First-principles data

CdHg2SeO6 in P-1, substitutional N on the O site (NO) (site 1 of 6), 1 of 24 replaced; MACE-MPA-0 (machine-learned potential); substitutional energy: 4.00 eV
Y8GaTe4S3 in R-3m, substitutional P on the Te site (PTe) (site 1 of 2), 1 of 8 replaced; r²SCAN; D(E) averaged from about 0.4 eV below to about 0.4 eV above E_F: 0.358 states/eV per atom
Sc10As3Se3 in P-62m; DFT-LDA; D(E) averaged from about 0.4 eV below to about 0.4 eV above E_F: 0.736 states/eV per atom
TaSi4C5 in P3m1; SCAN; D(E) averaged from about 0.4 eV below to about 0.4 eV above E_F: 0.184 states/eV per atom